DFT results

Task: estimate the PET-OMAD-S (machine-learned potential) result for Sn2CGe [R3m].
Answer: formation energy 0.62 eV per atom

Task: estimate the DFT (PBE) result for 24R-silicon carbide.
Answer: formation energy -0.27 eV per atom
When SiC (β, F-43m) is measured, the formation enthalpy is -65 kJ/mol (298.15 K).

Q: What does DFT (PBE) give for hexagonal LiCr3Fe3P4 [P-6m2, No. 187]?
A: The formation energy is -0.55 eV per atom.

Task: estimate the rSCAN result for orthorhombic Al4NSb3 [Cmmm, No. 65] (remark: doubtful: it includes the strain energy of another functional's geometry).
Answer: formation energy 0.40 eV per atom

Q: What does DFT (PBE) give for cubic PbSi [Fm-3m, No. 225]?
A: The formation energy is 0.54 eV per atom.

Q: What does PET-OMAD-S+D3(BJ) (machine-learned potential) give for orthorhombic In2AlN3 [Cmc2_1, No. 36]?
A: The formation energy is -0.56 eV per atom.

Task: estimate the DFT (PBEsol) result for Zr6BSnSi [P-62m].
Answer: formation energy -0.59 eV per atom

Task: estimate the DFT (PBE) result for Ga6N5P [Cm] (remark: doubtful: it includes the strain energy of another functional's geometry).
Answer: formation energy -0.34 eV per atom

Q: What does DFT (PBEsol) give for trigonal InSbNAs [P3m1, No. 156]?
A: The formation energy is 0.33 eV per atom.

Task: estimate the DFT-LDA result for orthorhombic ZrMo2TiSi4 [Pmm2, No. 25].
Answer: formation energy -0.40 eV per atom

Task: estimate the SevenNet-0 (machine-learned potential) result for NaAg4Sn2 [R-3m].
Answer: formation energy -0.09 eV per atom

Q: What does DFT-LDA give for cubic LiInCo4Se8 [F-43m, No. 216]?
A: The formation energy is -0.35 eV per atom.

Q: What does DFT-LDA give for cubic LaLi [Pm-3m, No. 221]?
A: The formation energy is 0.18 eV per atom.

Task: estimate the PET-MAD-S 1.6 (machine-learned potential) result for hexagonal PbSnBi2 [P-6m2, No. 187].
Answer: formation energy 0.17 eV per atom

Q: What does DFT-LDA give for trigonal Ge7Sn [P3m1, No. 156] (remark: doubtful: it includes the strain energy of another functional's geometry)?
A: The formation energy is 0.04 eV per atom.

Q: What does TPSS give for triclinic HfPbGeSiO8 [P-1, No. 2] (remark: doubtful: it includes the strain energy of another functional's geometry)?
A: The formation energy is -2.09 eV per atom.

Q: What does DFT (PBEsol) give for A15 Cr3Pt [Pm-3n, No. 223] (optimized from Pm-3n)?
A: The formation energy is -0.03 eV per atom.

Task: estimate the TPSS result for tetragonal Ta3SbO10 [P4mm, No. 99] (remark: doubtful: it includes the strain energy of another functional's geometry).
Answer: formation energy -2.30 eV per atom

Q: What does DFT (PBE) give for cubic nickel chromite (remark: doubtful: it includes the strain energy of another functional's geometry)?
A: The formation energy is -1.61 eV per atom.
Experimentally, NiCr2O4 (Fd-3m) has a formation enthalpy of -1375.7 kJ/mol (cubic, 298 K).

Q: What does PET-OMat-S (machine-learned potential) give for Mn3FeNi4 [P4/mmm]?
A: The formation energy is -0.03 eV per atom.

Q: What does DFT (PBEsol) give for trigonal Ti2HfCN2 [P3m1, No. 156]?
A: The formation energy is -1.62 eV per atom.

Task: estimate the PET-OMat-S (machine-learned potential) result for Ni12LiAl3 [P4/mmm].
Answer: formation energy -0.31 eV per atom

Q: What does DFT-LDA give for orthorhombic Cr2SeTe [Pmn2_1, No. 31] (remark: doubtful: it includes the strain energy of another functional's geometry)?
A: The formation energy is -0.05 eV per atom.

Q: What does DFT (r2SCAN) give for rutile TiO2 [P42/mnm] (remark: doubtful: it includes the strain energy of another functional's geometry)?
A: The formation energy is -3.33 eV per atom.
In experiments on it, the formation enthalpy is -944 kJ/mol (rutile, 298 K).

Task: estimate the vdW-DF-cx result for PtPdSTe [R3m] (remark: doubtful: it includes the strain energy of another functional's geometry).
Answer: formation energy -0.11 eV per atom

Task: estimate the DFT (r2SCAN) result for cubic Cu3Ni [Pm-3m, No. 221].
Answer: formation energy 0.03 eV per atom

Q: What does DFT (r2SCAN) give for monoclinic K2Ag2SiGeO6 [C2, No. 5]?
A: The formation energy is -1.68 eV per atom.

Q: What does DFT (PBE) give for tetragonal SrMgVO4 [I4mm, No. 107]?
A: The formation energy is -2.44 eV per atom.

Q: What does DFT (PBEsol) give for monoclinic Ga7BAs8 [Pm, No. 6]?
A: The formation energy is -0.23 eV per atom.

Task: estimate the PET-OMAD-S (machine-learned potential) result for orthorhombic Ga2In3BN6 [Amm2, No. 38].
Answer: formation energy 0.29 eV per atom

Task: estimate the DFT-LDA result for gamma-germanium nitride [Fd-3m, No. 227] (remark: doubtful: it includes the strain energy of another functional's geometry).
Answer: formation energy -0.31 eV per atom
When Ge3N4 (phase not stated) is measured, the formation enthalpy is -68.2 kJ/mol (298 K).

Q: What does DFT (PBE) give for tetragonal Mn2GaAl2Pb [P4mm, No. 99]?
A: The formation energy is 0.04 eV per atom.